Computed values

- CaZn9Co2 (space group #191): PET-OMat-S (machine-learned potential) (remark: doubtful: it relaxed to a cell whose proportions differ from the given one's by over 8%) bulk modulus 52 GPa
- Hf5S2Se8 (space group #164), (0001)-plane biaxial strain: +3%: PBE+D3(BJ) volume 24.8 Å³ per atom